| compound | space group | functional | enthalpy of formation [eV atom⁻¹] |
|---|---|---|---|
| Zr2N2Te | Immm | SOGGA11 | -1.45 |
| Au₄Ag₂Bi₃ | No. 12 | vdW-DF-cx | 0.10 |
| Zr₅Ni₄Al | No. 83 | PBEsol | -0.49 |
| LuAsO₃ | No. 160 | HSE06 | -2.47 |